Calculated properties

| formula | system | method | remark | total electron impact ionisation cross-section at 15 eV [Å²] | total electron impact ionisation cross-section at 20 eV [Å²] | total electron impact ionisation cross-section at 30 eV [Å²] | total electron impact ionisation cross-section at 50 eV [Å²] | total electron impact ionisation cross-section at 70 eV [Å²] | total electron impact ionisation cross-section at 100 eV [Å²] |
|---|---|---|---|---|---|---|---|---|---|
| gaseous O2CH | name: the neutral radical of the formato ligand | binary-encounter-Bethe (BEB) theory on G0W0 levels//ωB97X-D3(BJ) | not checked against measurements | 0.250 | 1.00 | 2.56 | 4.16 | 4.74 | 4.92 |